Calculated properties

compound & symmetry & system & theory & remark & result \\
\hline
LaPtAlO₆ & P312 & neutral aluminum self-interstitial, 27-atom cell, from the pure elements & MACE-MPA-0 (machine-learned potential) & - & E_f -8.00 eV \\
ZrTi3Pt4Si4 & Pm & neutral Pt vacancy (site 3 of 4), 24-atom cell, from the pure elements & r2SCAN meta-GGA & - & E_f 3.11 eV \\
Pd₄AuAl & C2/m & neutral gold vacancy, 36-atom cell & r2SCAN-L & - & N(E) within ~0.4 eV of E_F 0.580 states/eV per atom \\
Ni2BiSbO8 & Imm2 & - & r2SCAN meta-GGA & - & D_calc 7.205 g/cm3; mean nearest-neighbour (NN) spacing 1.932 Å; unit-cell parameter a 6.560 Å; cell parameter along the b axis 6.666 Å; c-axis lattice parameter 6.073 Å; mean bond length at the Bi site for 6-fold coordination 2.090 Å \\
Ga3Al2N5 & Imm2 & Pb substituting for Ga (site 1 of 2), 1 in 15 & GGA-PBEsol & - & net spin magnetic moment per cell 0.926 μ_B; highest spin magnetic moment among all atomic sites 0.155 μ_B \\
rutile VO₂ & P4₂/mnm & cobalt incorporated on the vanadium sublattice, 12.5% Co & HISS & doubtful: the cell isn't fully relaxed & N(E) within ~0.4 eV of E_F 0.066 states/eV per atom; degree of spin polarisation around E_F 100 %; net spin magnetic moment per cell 6 μ_B; highest spin magnetic moment among all atomic sites 0.880 μ_B \\
Ti5CuSb2 & C2/c & Fe substituting for Cu, 1 in 4 & GGA-PBEsol & - & N(E) within ~0.4 eV of E_F 1.170 states/eV per atom \\
CsRbIn₂Br₄ & C2 & - & r2SCAN meta-GGA & - & average volume per atom 40.6 Å^3/atom \\
CuZn₂P₂O₈ & P1̄ & - & AM05 & - & highest spin magnetic moment among all atomic sites 0.569 μ_B \\
SrAu₃Sn₂(100) & C2/m & 8.3 Å film & HSE06 hybrid DFT & doubtful: it includes the strain energy of another functional's geometry & surface formation energy 0.54 J/m² \\
TiSiC₂(100) & P4̄m2 & 4.8 Å film & HSE12s & - & computed bandgap energy 0.00 eV \\
V₁₃Mo₃ & Amm2 & neutral vanadium vacancy (site 3 of 7), 32-atom cell & WC & - & N(E) within ~0.4 eV of E_F 1.316 states/eV per atom \\
FePd₂Cu(100) & I4/mmm & 3.9 Å film & HSE06 hybrid DFT & doubtful: it includes the strain energy of another functional's geometry & surface formation energy 1.56 J/m² \\
CsSrBi(101) & P4/nmm & 9.6 Å film & GGA-PBEsol & - & electron affinity 1.91 eV \\
Ta4NbW & P4/mmm & - & GGA-PBEsol & - & average volume per atom 17.2 Å^3/atom \\
CaMg₈Y₃ & P3m1 & neutral carbon interstitial defect, 36-atom cell, from the pure elements & DFT-LDA & doubtful: it includes the strain energy of another functional's geometry & E_f 0.55 eV \\